Calculated properties

ωB97X-D3(BJ) run on gaseous Sb(OMe)2⁺, singlet, cation of: dimethoxoantimony finished: Hirshfeld charge on the Sb atom = 0.99 e, least positive Hirshfeld charge on one methoxo ligand = 0.00 e, most positive Hirshfeld charge on one methoxo ligand = 0.01 e
r2SCAN-D4//ωB97X-D3(BJ) run on F⁻ formation from gaseous InF(OH)2 by electron-induced ion-pair dissociation, leaving In(OH)2⁺ (remark: not checked against measurements) finished: thermochemical threshold energy at 0 K = 9.01 eV
HSE06 on r2SCAN geometries run on am-InGaZnO4, In atom (neighbours O at 2.11, 2.14, 2.17, 2.20 and 2.26 Å; nearest metal In at 3.22 Å; 4.85 Å from the defect) at an O vacancy (charge +1; the missing O was bonded to 2 In, 1 Ga and 1 Zn; nearest metals Ga at 1.7 Å, In at 2.4 Å, Zn at 2.6 Å, In at 2.8 Å and Zn at 3.2 Å) (remark: not checked against measurements; a learned potential made the glass; this method's Ga and In couplings were 30 to 70% too small in two measured radicals; the isotropic part lacks core polarization; this form is never the stable one in HSE06) finished: isotropic ¹¹⁵In hyperfine coupling = 98.0 MHz, principal ¹¹⁵In hyperfine value (smallest in size) = 96.0 MHz, principal ¹¹⁵In hyperfine value (middle in size) = 96.0 MHz, principal ¹¹⁵In hyperfine value (largest in size) = 102 MHz
rev-vdW-DF2 run on bare rutile SnO2(110), ordered monolayer of the thiol C4H10S (R-SH → RS* + H*, R = butyl, H* on a surface anion), 4.66 molecules per nm², 2 per cell (remark: this kind of calculation missed its lab check; sensitive to the slab's thickness; the slab's gap closes, so charge may pass between its sides) finished: monolayer thickness (from the uncoated surface's top atom to the molecules', not counting H) = 5.8 Å
RPBE//rev-vdW-DF2 run on C2H5 adsorbed on Co/Si-terminated CoSi(100) precovered with 15.4 Si per nm², 1.17 nm² cell (remark: the same calculation in rev-vdW-DF2 missed its lab check on clean surfaces; the surface itself rearranges; the layer rearranges into a higher form than its reference, and a lower one may exist) finished: formation energy (against CH4(g) and H2(g)) = 0.86 eV, change in adsorption energy from the clean surface (positive if weaker) = -0.63 eV
r2SCAN+rVV10 run on rutile TiO2 with 2 Ti replaced by Al and 1 oxygen vacancy in a supercell of 16 formula units, lowest arrangement found, (001) film at 0% biaxial strain, space group Fmm2 (remark: not checked against measurements) finished: share of O in the valence band edge = 0.98, share of Ti in the conduction band edge = 0.95, share of O in the conduction band edge = 0.05
HSE06-D3//r2SCAN+rVV10 run on Co(CO)3(NO)(ads) on surface-fluorinated monoclinic-phase HfO2(-111) with 18.3 F per 100 Å², coverage 0.76 per nm², intact (remark: not checked against measurements; the surface is metastable, as it has a lower form) finished: adsorption energy (negative if bound) = -0.61 eV
r2SCAN run on halite-type AlN with scandium replacing 33.3% of the host cations, stress-free, one quasi-random Al32Sc16N48 cell (remark: the same calculation in r2SCAN+rVV10 missed its lab check) finished: energy relative to the wurtzite phase = 163.4 meV per formula unit